Calculated properties

Q: What does WC give for Ru2Pt [#194] (remark: doubtful: it includes the strain energy of another functional's geometry)?
A: The formation energy is 0.02 eV/atom.

Task: estimate the WC result for Zn2MgBr6 [#164] (remark: doubtful: it relaxed to a cell whose proportions differ from the given one's by over 8%).
Answer: formation energy -1.00 eV/atom

Q: What does PBE+U give for Fe4OF7 [Pc]?
A: The formation energy is -2.45 eV/atom.

Task: estimate the PET-OMAD-S (machine-learned potential) result for Ag3Cl2Br [#139].
Answer: formation energy -0.40 eV/atom

Task: estimate the LDA result for ordered Sr0.5Ca0.5TiO3 [#121] (remark: doubtful: it includes the strain energy of another functional's geometry).
Answer: formation energy -3.55 eV/atom

Q: What does TPSS give for Ta2TiRuO8 [#10] (remark: doubtful: it includes the strain energy of another functional's geometry)?
A: The formation energy is -2.41 eV/atom.

Task: estimate the PBE result for MgDy2Ni2 [#127].
Answer: formation energy -0.39 eV/atom

Q: What does LDA give for CsTe2Se6 [#166]?
A: The formation energy is -0.02 eV/atom.